* intermetallic NbAu$_{2}$ [Cmcm, #63]: PBEsol θ$_{D}$^el 263.8 K
* indium gallium aluminum phosphide (InGaAlP$_{3}$) [Cc, #9]: PET-OMat-S+D3(BJ) (machine-learned potential) θ$_{D}$^el 387.1 K
* GaAlMgSe$_{2}$Te$_{2}$ [C2, #5]: r2SCAN θ$_{D}$^el 223.0 K
* Y6SbTe3S2 [C2/m]: PBEsol θ$_{D}$^el 287.5 K
* intermetallic Mg$_{2}$Au$_{3}$AgHg$_{3}$ [Cm, #8]: MACE-MPA-0 (machine-learned potential) θ$_{D}$^el 125.5 K
* GaIn$_{3}$P$_{3}$Sb [Amm2, #38]: HSE06 θ$_{D}$^el 296.6 K
* CsNaPo [P4/nmm]: LDA θ$_{D}$^el 118.6 K
* intermetallic Zr$_{2}$NbAg [P4/mmm, #123]: PBEsol θ$_{D}$^el 253.7 K
* strontium magnesium antimonide (Sr$_{2}$MgSb$_{2}$) [Cmc2$_{1}$, #36]: PBEsol θ$_{D}$^el 216.2 K
* intermetallic Pt$_{2}$Au$_{3}$Ag$_{2}$ [C2/m, #12]: PBEsol θ$_{D}$^el 211.1 K
* Fe$_{2}$ScYCGe$_{2}$ [Cm, #8]: r2SCAN θ$_{D}$^el 457.8 K
* Sc$_{4}$GeO$_{8}$ [C2/m, #12]: PBEsol θ$_{D}$^el 538.6 K
* Cd2HfTiO6 [R3]: MACE-MPA-0 (machine-learned potential) θ$_{D}$^el 344.4 K
* intermetallic TaRuCo$_{2}$ [I4/mmm, #139]: PBEsol θ$_{D}$^el 472.8 K
* intermetallic PdAu$_{2}$Sn$_{4}$ [C2/m, #12]: PBEsol θ$_{D}$^el 193.0 K
* strontium titanium antimonide (SrTiSb$_{2}$) [R$\bar{3}$m, #166]: PBEsol θ$_{D}$^el 239.2 K
* ZrNbBi [Fmmm]: r2SCAN θ$_{D}$^el 207.5 K
* intermetallic PtAu [P4/mmm, #123]: PBEsol θ$_{D}$^el 190.9 K
* CuClI [P$\bar{1}$, #2]: PBEsol θ$_{D}$^el 151.9 K
* Sr$_{2}$GeAs$_{2}$ [P2$_{1}$/c, #14]: PET-OMAD-S (machine-learned potential) θ$_{D}$^el 249.7 K
* MoW2Al3O12 [C2/m]: CHGNet 0.3.0 (machine-learned potential) θ$_{D}$^el 490.2 K
* intermetallic NbRuNiAl [I$\bar{4}$m2, #119]: PBEsol θ$_{D}$^el 393.0 K
* hafnium titanium molybdenum silicide (HfTi$_{4}$MoSi$_{4}$) [P4/m, #83]: PET-OMat-S (machine-learned potential) θ$_{D}$^el 538.2 K
* intermetallic SrYAu$_{2}$Zn$_{2}$ [C2/m, #12]: r2SCAN θ$_{D}$^el 186.1 K